Computed values

optB88-vdW predicts that H_i^{0} in Cd3Pb4SeTe6 in P-1 (28-atom supercell, elemental reference states) (remark: doubtful: it includes the strain energy of another functional's geometry) has a formation energy of 1.2 eV.

r²SCAN-L predicts that Sn_B in Be2H4BNO3F2 in R3 (1 out of 4) (remark: doubtful: it includes the strain energy of another functional's geometry) has a substitution energy of 5.0 eV.

GGA-PBEsol gives Ti6C2O in P42/mnm (remark: without LO-TO splitting) a highest zone-center phonon frequency of 702 cm-1.

HISS gives In6P5As in C2 a mean electron effective mass of 0.09 m_e.

PET-OMat-S (machine-learned potential) gives RuPuB4 in Cmmm (remark: not the ground state) a volume of 10 Å³/atom.

HSE gives MgRb2HF3 in Immm a formation energy of -2.5 eV/atom.

GGA-PBEsol gives Ni4MgAs2 in P42/mnm a bulk modulus of 154 GPa.

rMGGAC gives P_N in MgHN in Ama2 (1 out of 16) a computed widest gap near the Fermi level of 3.166 eV and a computed gap between filled and empty levels of 3.166 eV.